DFT results

We ran DFT-LDA on CsZnInP₂(010) surface in C2/m, #12 (film 4.2 angstroms in thickness) and found that its electron affinity is 2.70 eV.
We ran HSE on the (11-20) surface of FrZnAs in P-6m2 (10.6 Å film) and found that its theoretical E_gap is 1.32 eV.
We ran r²SCAN on the (100) surface of Zn2SiF8 in C2/m (8.7 Å film) and found that its γ_surf is 0.58 J/m².
We ran r²SCAN on a neutral Co-on-Fe antisite defect (Co_Fe) in Ti₂FeCoSb₂ in P4̄m2, #115 (supercell of 24 atoms) and found that its average DOS within approximately ±0.4 eV of the Fermi level is 0.296 states/eV per atom, its spin polarization ratio near the Fermi energy is -72.76 %, its net spin magnetic moment per cell is 3 Bohr magnetons and its largest local magnetic moment (spin contribution) is 1.928 Bohr magnetons.
We ran r²SCAN on Ni substituting for Zn in stannite Cu2ZnGeS4 in I-42m (1 in 4) (remark: doubtful: the moment doesn't fit the electron count, so bands are partly filled on this k-mesh) and found that its net spin magnetic moment per cell is 1.333 Bohr magnetons and its largest local magnetic moment (spin contribution) is 0.982 Bohr magnetons.
We ran GGA-PBEsol on a neutral Si-on-Bi antisite defect (Si_Bi) in a sheet of SiBiTe₃ (supercell of 30 atoms) (remark: doubtful) and found that its net spin magnetic moment per cell is 0.500 Bohr magnetons and its largest local magnetic moment (spin contribution) is 0.097 Bohr magnetons.
When K₂SiAsP in Ima2, #46 is calculated with PBEsol+D3(BJ), the effective mass of electrons is 0.77 m₀.
We ran DFT-LDA on ordered CuGa₀.₇₅Al₀.₂₅O₂ in P3̄m1, #164 (remark: doubtful: it includes the strain energy of another functional's geometry) and found that its heat of formation is -1.82 eV/atom.
When Y₅Ge₄ in C2/m, #12 is calculated with GGA-PBEsol, the average DOS within approximately ±0.4 eV of the Fermi level is 0.602 states/eV per atom.
We ran TASK on the (10-10) surface of Ca3PdAl3Ge2 in P-62m (18.0 Å film) and found that its work function φ is 2.52 eV.
When ordered Mg₀.₂₅Zn₀.₇₅Se₀.₃₇₅S₀.₁₂₅Te₀.₅ in Fmm2, #42 is calculated with r²SCAN, the direction-averaged hole mass mh (harmonic mean) is 0.361 m₀ and the excess enthalpy over a mechanical mixture of Pmm2 MgZn₃Se₂Te₂ and Pmm2 MgZn₃S₂Te₂ is 4.777 meV per atom.
We ran GGA-PBEsol on Ti₃TaMo₈(001) surface in Immm, #71 (film 14.3 angstroms in thickness) and found that its work function φ is 4.27 eV.
We ran GGA-PBEsol on LuBiO₄ in P2/c, #13 (remark: doubtful) and found that its direction-averaged hole mass mh (harmonic mean) is 1.086 m₀.
When Ti₄Co₃Pd in R3̄m, #166 is calculated with GGA-PBEsol, the bulk modulus B0 is 176 GPa.
When the (100) surface of LaPtGa3 in I4mm (6.5 Å film) is calculated with HISS (remark: doubtful: it includes the strain energy of another functional's geometry), the γ_surf is 1.32 J/m².
When a neutral missing Bi atom (v_Bi) in a sheet of BiSeBr (36-atom simulation cell, with respect to the elemental phases) is calculated with r²SCAN, the defect formation energy is 4.43 eV.